| crystal | space group | system | theory | Seebeck coefficient (1e+18 cm⁻³ doping, 300 K) [μV K⁻¹] | Seebeck coefficient (1e+19 cm⁻³ doping, 300 K) [μV K⁻¹] | Seebeck coefficient (1e+20 cm⁻³ doping, 300 K) [μV K⁻¹] | Seebeck coefficient (1e+21 cm⁻³ doping, 300 K) [μV K⁻¹] |
|---|---|---|---|---|---|---|---|
| monoclinic S3Tl2Zr | No. 11 | n-type conduction | HSE06 with spin–orbit coupling | -511 | -317 | -156 | -57 |